Y2B3C5 (space group Pmc21) by DFT (PBE) -> magnetization M 0.00 Bohr magnetons per atom
KTcAgH9 (space group Amm2) by DFT (r2SCAN) -> magnetization M 0.00 Bohr magnetons per atom
tetragonal F₄Ra₃Te (space group P4/mmm, #123) by r²SCANh -> magnetization M 0.00 Bohr magnetons per atom
trigonal Br₆In₂Ti (space group P3̄, #147) by r²SCAN+rVV10 -> magnetization M 0.00 Bohr magnetons per atom
Cu2BeTiS4 (space group P-42m) by r²SCAN+rVV10 -> magnetization M 0.00 Bohr magnetons per atom
hexagonal NbPdS₂ (space group P6₃/mmc, #194) by DFT (r2SCAN) -> magnetization M 0.00 Bohr magnetons per atom
orthorhombic Br₈Li₆Pd (space group Pmmm, #47) by DFT (r2SCAN) -> magnetization M 0.00 Bohr magnetons per atom
Cr2UO6 (space group P-31m) by r²SCAN+U -> magnetization M 0.00 Bohr magnetons per atom
cubic Rh₇Sc₈ (space group Pm3̄m, #221) by DFT (PBE) -> magnetization M 0.00 Bohr magnetons per atom
NaAuIn2 (space group Cmcm) by DFT (r2SCAN) -> magnetization M 0.00 Bohr magnetons per atom
orthorhombic Ba₂Ce₂O₅ (space group Ima2, #46) by DFT (r2SCAN) -> magnetization M 0.22 Bohr magnetons per atom
double perovskite La2CoFeO6 (space group P21/c) by DFT (r2SCAN) -> magnetization M 0.00 Bohr magnetons per atom
orthorhombic Cl₂CsCu₂I (space group Cmcm, #63) by r²SCAN+rVV10 -> magnetization M 0.00 Bohr magnetons per atom
orthorhombic CFN₂Sc (space group Pmmm, #47) by DFT (r2SCAN) -> magnetization M 0.00 Bohr magnetons per atom
SrBiO3 (space group P21/c) by r²SCAN+D3 -> magnetization M 0.00 Bohr magnetons per atom
orthorhombic As₂Fe₂K₂O₉ (space group Pnma, #62) by r²SCAN+U -> magnetization M 0.00 Bohr magnetons per atom
B4 MgS by r²SCANh -> magnetization M 0.00 Bohr magnetons per atom
orthorhombic KTe₆Th₂ (space group Amm2, #38) by r²SCAN+rVV10 -> magnetization M 0.00 Bohr magnetons per atom
cubic CEu₃Tl (space group Pm3̄m, #221) by DFT (r2SCAN) -> magnetization M 0.00 Bohr magnetons per atom
tetragonal BaO₄Sr (space group P4/mmm, #123) by r²SCAN+rVV10 -> magnetization M 0.00 Bohr magnetons per atom
FeO (space group P321) by r²SCAN+U -> magnetization M 0.00 Bohr magnetons per atom
tetragonal CoKO₂ (space group P4/nmm, #129) by r²SCAN+U+rVV10 -> magnetization M 0.00 Bohr magnetons per atom
CuScS2 (space group P3m1) by vdW-DF3-opt2 -> magnetization M 0.00 Bohr magnetons per atom
RbSrThF7 (space group P21/m) by DFT (r2SCAN) -> magnetization M 0.00 Bohr magnetons per atom